Calculated properties

With HSE06, we obtain for an O vacancy defect in ordered Hf0.5Zr0.5O2 (Pc) (polar orthorhombic phase, Hf and Zr in alternate (001) planes, charge +1, spin 1/2, on the O site with 1 Hf and 2 Zr at a mean 2.11 Å, about C1 symmetry, nucleus: O with 2 Zr at 2.06 to 2.13 Å and 1 Hf at 2.15 Å, 2.13 Å from the atom with the most spin) an isotropic ¹⁷O hyperfine coupling a of -8.85 MHz, an axial ¹⁷O hyperfine coupling b (A∥ = a + 2b) of -3.19 MHz, a quadrupole coupling eQVzz/h of ¹⁷O of 0.92 MHz, a field-gradient asymmetry η of 0.81, a net spin on the atom (in its Voronoi cell) of 0.046 electrons and a net s spin on the atom (in its PAW sphere) of 0.001 electrons.
Calculations on a Co atom occupying a Hf lattice site in m-HfO2 (charge 0, spin 5/2, about C1 symmetry, nucleus: O with 2 Hf at 2.01 to 2.02 Å and 1 Co at 2.06 Å, 2.06 Å from the atom with the most spin) with r2SCAN on HSE06 geometries (remark: a lower, rearranged state exists; in a test radical the isotropic part was over 25% off the all-electron value) yield an isotropic ¹⁷O hyperfine coupling a of -11.8 MHz and an axial ¹⁷O hyperfine coupling b (A∥ = a + 2b) of -4.82 MHz.
Calculations on a F atom occupying an O lattice site paired with a Ga vacancy defect in beta-Ga2O3 (C2/m) (charge 0, spin 1, on the Ga site with 4 O at a mean 1.84 Å and the O site with 3 Ga at a mean 1.91 Å, about C1 symmetry, nucleus: O with 2 Ga at 1.98 Å, with the most spin) with DD-PBE0 on HSE06 geometries yield an isotropic ¹⁷O hyperfine coupling a of -23.4 MHz, an axial ¹⁷O hyperfine coupling b (A∥ = a + 2b) of -68.1 MHz, a quadrupole coupling eQVzz/h of ¹⁷O of -14.9 MHz and a net spin on the atom (in its Voronoi cell) of 0.944 electrons.
Calculations on an O vacancy defect paired with an O vacancy defect in m-ZrO2 (charge +1, spin 1/2, on the O site with 4 Zr at a mean 2.21 Å and the O site with 3 Zr at a mean 2.09 Å, about C1 symmetry, nucleus: O with 4 Zr at 2.14 to 2.30 Å, 6.09 Å from the atom with the most spin) with PBEsol on HSE06 geometries yield an isotropic ¹⁷O hyperfine coupling a of -13.4 MHz, an axial ¹⁷O hyperfine coupling b (A∥ = a + 2b) of -1.41 MHz, a quadrupole coupling eQVzz/h of ¹⁷O of -0.95 MHz and a net spin on the atom (in its Voronoi cell) of 0.011 electrons.
Calculations on a Hf atom occupying an Al lattice site in α-Al2O3 (R-3c) (charge 0, spin 1/2, about C3 symmetry, nucleus: O with 3 Al at 1.84 to 2.00 Å and 1 Hf at 2.17 Å, 2.17 Å from the atom with the most spin, mean of 3 alike) with HSE06 yield an isotropic ¹⁷O hyperfine coupling a of -12.9 MHz, an axial ¹⁷O hyperfine coupling b (A∥ = a + 2b) of -2.55 MHz, a quadrupole coupling eQVzz/h of ¹⁷O of 2.52 MHz, a field-gradient asymmetry η of 0.84, a net spin on the atom (in its Voronoi cell) of 0.029 electrons and a net s spin on the atom (in its PAW sphere) of 0.001 electrons.
With r2SCAN on HSE06 geometries, we obtain for an As atom occupying a Si lattice site in α-quartz SiO2 (P3221) (charge 0, spin 1/2, about C2 symmetry, nucleus: O with 2 Si at 1.61 to 1.62 Å, 4.17 Å from the atom with the most spin, mean of 2 alike) (remark: this charge is never the stable one; in a test radical the isotropic part was over 25% off the all-electron value) an isotropic ¹⁷O hyperfine coupling a of -4.55 MHz and an axial ¹⁷O hyperfine coupling b (A∥ = a + 2b) of -3.05 MHz.
Calculations on an Al atom occupying a La lattice site in A-type La2O3 (charge -1, spin 1/2, about Cs symmetry, nucleus: O with 4 La at 2.32 to 2.43 Å, 2.43 Å from the atom with the most spin, mean of 2 alike) with HSE06 (remark: the cell is far too small for this state) yield an isotropic ¹⁷O hyperfine coupling a of -2.07 MHz, an axial ¹⁷O hyperfine coupling b (A∥ = a + 2b) of -3.90 MHz, a quadrupole coupling eQVzz/h of ¹⁷O of 0.94 MHz, a field-gradient asymmetry η of 0.79, a net spin on the atom (in its Voronoi cell) of 0.075 electrons and a net p spin on the atom (in its PAW sphere) of 0.015 electrons.
With r2SCAN on HSE06 geometries, we obtain for a Sn atom occupying a Zn lattice site paired with a Zn vacancy defect in wurtzite ZnO (P63mc) (charge +2, spin 1, about Cs symmetry, nucleus: O with 3 Zn at 2.00 to 2.02 Å, with the most spin, mean of 2 alike) (remark: in a test radical the isotropic part was over 25% off the all-electron value) an isotropic ¹⁷O hyperfine coupling a of -36.7 MHz and an axial ¹⁷O hyperfine coupling b (A∥ = a + 2b) of -44.1 MHz.